DFT results

two-atom system of uncharged H and K in free space, lowest of the calculated electronic states by scalar-relativistic r²SCAN → highest occupied orbital eigenvalue ε_H at 1.2 Å -3.06 eV, highest occupied orbital eigenvalue ε_H at 1.3 Å -3.18 eV, highest occupied orbital eigenvalue ε_H at 1.4 Å -3.28 eV, highest occupied orbital eigenvalue ε_H at 1.5 Å -3.37 eV, highest occupied orbital eigenvalue ε_H at 1.6 Å -3.43 eV, highest occupied orbital eigenvalue ε_H at 1.8 Å -3.48 eV
amorphous In-Ga-Zn oxide (In:Ga:Zn = 5:1:3), metal with a share of the trapped electrons at an O vacancy holding one H (charge -1; with two electrons trapped on metals) by HSE06 on r²SCAN geometries (remark: such values missed their lab check, which had only other elements; a learned potential made the glass; most sites may ionize in a larger cell; most sites are probably less stable than at charge +1) → mean abs(C_Q) of ¹¹⁵In over 10 sites where the atom is In 276 MHz, minimum magnitude of the ¹¹⁵In quadrupolar coupling constant C_Q over 10 In sites 88 MHz, upper end of the range of ¹¹⁵In C_Q magnitudes at 10 indium sites 443 MHz, 1σ scatter of absolute ¹¹⁵In C_Q values over 10 sites occupied by In 118 MHz, absolute value of C_Q(¹¹⁵In), averaged over the 3 sites with 4-fold oxygen coordination 244 MHz, absolute value of C_Q(¹¹⁵In), averaged over the 4 sites with 5-fold oxygen coordination 191 MHz
adsorbate-free W(110), Mo atom (in C5MoO5; bonded to 5 C, and to 4 W of the surface) of the adsorbed product of the step Mo(CO)6 → Mo(CO)5* + CO*, adsorbed at an areal density of 0.88/nm² by r²SCAN+rVV10 (remark: the product may have lower forms) → distance from Mo to its nearest bonded C neighbour 2.03 Å, largest bond length d(Mo–C) 2.22 Å, shortest Mo–W_surf bond distance 2.72 Å, longest adsorbate–surface Mo–W bond 3.37 Å, vertical distance above the highest heavy atom of the adsorbate-free surface 2.2 Å
first intermediate in the aqueous cleavage of the B-N bond of B(OH)2-NHB(NH2)2 (a cluster model of boron nitride) by F⁻, 3 further explicit waters, etchant at 1 mol/L, associative path; at this point: adduct by ωB97M-V/SMD//B3LYP-D4 → B(central)–N(leaving) Wiberg index 0.78, net atomic charge of the boron centre from intrinsic atomic orbitals 0.90 e, IAO charge on the leaving N -0.88 e, bond order (Wiberg) of the new B–F linkage 0.65
gaseous Mo(dmae)2, name: bis(2-dimethylaminoethoxo)molybdenum by PBE0-D3(BJ)//ωB97X-D3(BJ) (remark: a ground state's spin is unsure) → triplet–quintet electronic energy gap, E(triplet) − E(quintet) 0.32 eV
antipolar orthorhombic (Pbca) ZrO2 co-doped with 3.12 cat.% Sc and 3.12 cat.% Ta, fully relaxed Zr30ScTaO64 supercell, one special quasi-random structure by HSE06 on r²SCAN+rVV10 geometries (remark: not checked against measurements) → highest occupied energy level vs. that of the polar Pca2_1 polymorph, aligned on the anions -0.12 eV, CBO with respect to the polar Pca21 phase, aligned at the anions -0.13 eV
gas-phase ion-pair formation e⁻ + SnMe2(NH2) → SnMe2⁺ + NH2⁻ + e⁻ by PBE0-D3(BJ)//ωB97X-D3(BJ) (remark: not checked against measurements) → thermochemical threshold E_th(0 K) 9.14 eV
polar orthorhombic (Pca21) HfO2, in-plane lattice fixed to the polar phase's (101) plane at +1% biaxial strain, most stable orientation of this phase by GGA-PBEsol (remark: not checked against measurements) → theoretical energy gap 4.35 eV
hydroxylated α-cristobalite SiO2(101) (single silanols, 4.9 OH/nm²), Hf atom (in CHCl2HfO2; bonded to 2 O and 2 Cl, and to 2 O of the surface) of the adsorbed product of the step O-HfCl3* + HCOOH → O-HfCl2(O2CH)* + HCl (earlier: HfCl4 binds at O-H and loses Cl as HCl), adsorbed at an areal density of 0.61/nm² by HSE06 ΔSCF on r²SCAN+rVV10 geometries (remark: its lab check passed, but had no case like this; its calibration, in a metal, may not carry over; the product may have lower forms; less sure for a transition metal in a compound) → hafnium 4f7/2 ionisation energy referred to the adsorbate-free surface's vacuum level after calibration against a single measured line 23.41 eV
a-In–Ga–Zn–O with cation ratio In:Ga:Zn = 1:2:1, O atom (bonded to 2 In and 1 Ga; to 1 In, 1 Ga and 1 Zn without the defect; 2.55 Å from the defect) at interstitial H (charge -1; as H on metal; nearest metals Zn at 1.6 Å, Ga at 1.8 Å, In at 3.1 Å, Ga at 3.2 Å and Ga at 3.2 Å) by LAK on r²SCAN geometries (remark: such values missed their lab check; a learned potential made the glass; usually not the lowest form at this charge) → oxygen-17 quadrupolar coupling C_Q 5.37 MHz
InN(0001) with adsorbed H, reaction GaCl(g) → GaCl* (adsorption of a growth species), H-covered to 0.75 monolayer, 1.30 nm² periodic surface cell by r²SCAN+rVV10 (remark: not checked against measurements) → adsorption energy E_ads (negative if bound) -1.58 eV
ZrO2 (Pca2₁) doped with Ti at 12.5% of the cation sublattice, fully relaxed Zr28Ti4O64 supercell, one special quasi-random structure by r²SCAN+rVV10 (remark: not checked against measurements) → lattice parameter a 5.260 Å, lattice constant b 5.017 Å, unit-cell parameter c 5.055 Å
free-standing (101) slab of polar orthorhombic (Pca21) ZrO2 with 4 cation layers, polar along c, 1×2 lateral cell, O²⁻ excess on the positive face and equal deficit on the negative face, each 1 per 74 Å² by r²SCAN+rVV10 (remark: not checked against measurements; it may have no barrier to the lower form; only metastable) → relative change in interlayer spacing from the bulk value for cation layers 1 and 2 (layer 1 at the positive face of the polarisation) -9.6 %, relative change in interlayer spacing from the bulk value for cation layers 2 and 3 (layer 1 at the positive face of the polarisation) 3.3 %, relative change in interlayer spacing from the bulk value for cation layers 3 and 4 (layer 1 at the positive face of the polarisation) -7.4 %
I ligand loss on Al/Sc-terminated Al3Sc(111) (Al(CH3CH(CH2)CH3)I2* → Al(CH3CH(CH2)CH3)I* + I*) by rev-vdW-DF2 (remark: this method puts whole depositions too far uphill) → reaction energy with each species adsorbed separately -0.13 eV
[Zr(OH)4(H2O)2](aq) + C2H6O2 ⇌ [Zr(C2H5O2)(OH)3(H2O)](aq) + 2 H2O, ligand, in any protonation state: ethylene glycol by ωB97M-V/SMD//B3LYP-D4 with 12 explicit outer waters (remark: not checked against measurements, and ωB97M-V/SMD's mean absolute error on binding constants is 1.8 log units) → log10 equilibrium constant (25 °C) 1.4, standard Gibbs free energy change for the reaction at 25 °C -8.1 kJ/mol
gas-phase reaction Hf(NMe2)3(NiPr2) → Hf(NHiPr)(NMe2)3 + propene by PBE0-D3(BJ) (remark: not checked against measurements) → ΔH‡_298K for a single step 273.1 kJ/mol, molar entropy of activation for one step at 298 K and 1 bar -9 J/(mol K)
reduced-density amorphous InGaZnO4 (ρ = 5.53 g cm⁻³), O atom (neighbours In at 2.05 Å (which has 5 O), In at 2.11 Å (4 O), In at 2.12 Å (6 O); 3.26 Å from the defect) at an O vacancy (charge +1; the missing O was bonded to 3 In and 1 Ga; nearest metals In at 1.8 Å, Ga at 2.0 Å, In at 2.5 Å, In at 2.6 Å and Zn at 3.2 Å) by r2SCAN meta-GGA (remark: not checked against measurements; a learned potential made the glass; this form is never the stable one in HSE06) → isotropic hyperfine interaction constant of the ¹⁷O nucleus -37.6 MHz, principal ¹⁷O hyperfine coupling constant of smallest magnitude -26.2 MHz, principal ¹⁷O hyperfine coupling constant of intermediate magnitude -26.6 MHz, largest-magnitude ¹⁷O A-tensor principal component -60.0 MHz
a-In–Ga–Zn–O with cation ratio In:Ga:Zn = 2:1:1, O atom (bonded to 4 In; 3.54 Å from the defect) at an O vacancy (charge 0; the missing O was bonded to 3 In and 1 Ga; nearest metals In at 1.5 Å, In at 1.9 Å, Ga at 2.4 Å, In at 2.8 Å and Zn at 3.2 Å) by HSE06 on r²SCAN geometries (remark: such values missed their lab check; a learned potential made the glass; includes a lasting rearrangement of the glass) → oxygen-17 quadrupolar coupling C_Q 2.31 MHz
reaction CH3(g) → CH2(g) + H(g) by CCSD(T)//ωB97X-D3(BJ) (remark: not checked against measurements) → bond dissociation energy at 0 K 4.70 eV
normal C-C bond near the interface between SiO2 and the polar faces of 4H-SiC (model 4), in the 4H-SiC, 1.1 Å away from interface 1 with SiO2, Si face (0001) by HSE06 hybrid DFT (remark: one site in one model; one charge is only metastable; this method missed its lab check) → defect level (0/-1) above E_V of 4H-SiC 4.35 eV, defect level (0/-2) above E_V of 4H-SiC 4.03 eV, defect level (-1/-2) above E_V of 4H-SiC 3.71 eV
Zr3Rh5 [Cmcm], relaxed using the r2SCAN functional, b the shortest axis and a the longest by PBEsol + Boltzmann transport with a constant mean free path (remark: not checked against measurements) → relative resistivity change in a transverse magnetic field (orbital effect, averaged over three axes, B times mean free path of 100 T nm) 1.8 %, relative resistivity change in a transverse magnetic field (orbital effect, averaged over three axes, B times mean free path of 1000 T nm) 35 %, longitudinal Lorentz-force magnetoresistance Δρ/ρ_0 (three-axis mean, B × mean free path = 100 T nm) 0.67 %, longitudinal Lorentz-force magnetoresistance Δρ/ρ_0 (three-axis mean, B × mean free path = 1000 T nm) 16 %
fcc Rh(111)/hcp Ti(0001)/fcc Rh(111) junction with 4 atomic layers of Ti, stacking sequence from the bottom, 16:13:16 surface-cell match, coherency strain at most 1%, relative azimuthal rotation of close-packed rows between neighbours 14° then 14°, untwinned leads of identical orientation by r²SCAN + Landauer transport (remark: this method missed its lab check on sharp joins of pure metals; an idealized interface) → specific resistance 2.45 fΩ m², average reflection probability R 84.5 %, Landauer–Büttiker conductance per unit area 0.3447 ×10¹⁵ S/m²
two-atom system of uncharged Co and Au in free space, state: lowest found, energy reference: free atoms by scalar-relativistic ωB97M-V (remark: not checked against measurements) → interaction energy at a separation of 0.8 Å 436.8 eV, interaction energy at a separation of 0.9 Å 261.6 eV, interaction energy at a separation of 1 Å 161.9 eV, interaction energy at a separation of 1.1 Å 102.3 eV, interaction energy at a separation of 1.2 Å 65.45 eV, interaction energy at a separation of 1.3 Å 42.02 eV
clean (111) surface of copper, one impact of a neutral 15 eV Ar atom, incident along the normal, aimed at a point 0.1 Å from the middle of the widest gap between the top atoms, on a line that passes 1.36 Å from Cu at the top and 1.47 Å from Cu at the top, slab at 0 K, at the moment of the greatest force on the projectile by r2SCAN meta-GGA (remark: not checked against measurements; one trajectory, not a mean) → PE vs. resting slab + distant projectile 9.30 eV